First-principles data

formula	symmetry	method	ΔE (vs. I4/mcm phase) [meV/atom]
TlSe	Pm-3m, #221	PET-OMat-S (machine-learned potential)	201.5